First-principles data

Calculations on the Pt interstitial (Pt$_\text{i}$) in Ta$_4$N$_5$ [I4/m] with r²SCAN yield a net Bader charge of platinum of -0.05 e, a Pt magnetic moment of 0 Bohr magnetons, a defect relaxation volume of 10.8 Å3 and a nearest Pt–N separation of 1.99 Å.
Calculations on Pt migration by the interstitial mechanism in Nb4N3 [I4/mmm] with r²SCAN yield a Bader atomic charge of platinum in the transition-state configuration of -1.22 e, a Pt magnetic moment at the saddle point of 0 Bohr magnetons, a defect relaxation volume in the saddle-point configuration of 20.3 Å3, a nearest platinum-nitrogen distance at the transition state of 2.23 Å and a nearest platinum-niobium distance at the transition state of 2.36 Å.
With r²SCAN, we obtain for Pt diffusing interstitially in niobium monocarbide [Fm$\bar{3}$m] a Q$_{Bader}$(Pt), lowest-energy state of -1.10 e, a magnetic moment of Pt in the lowest-energy state of 0 Bohr magnetons, a ΔV$_{rel}$ (ground state) of 21.9 Å3, a shortest Pt-C distance in the lowest-energy state of 2.12 Å and a shortest Pt-Nb distance in the lowest-energy state of 2.48 Å.
Calculations on an added Pt atom in a-Ti$_{35}$Al$_{15}$N$_{50}$ (starting positions at the largest voids, after relaxation, mean over sites) with r²SCAN (remark: a learned potential made the glass) yield a net atomic charge of Pt from Bader analysis, saddle point of the easiest hop of -1.79 e, a QTAIM atomic volume of Pt at the saddle point of the hop with the smallest migration barrier of 28.2 Å3, a magnetic moment on Pt at the transition state for the lowest-energy-barrier hop of 0 Bohr magnetons and a closest-atom distance from Pt at the transition state of the lowest-barrier diffusion hop of 2.30 Å.